r2SCAN+rVV10 run on TaMoIr₁₀ (C2/m) (remark: doubtful: it includes the strain energy of another functional's geometry) finished: ΔE_mix vs. Cmmm MoIr₅ and Cmmm TaIr₅ = -0.613 meV atom⁻¹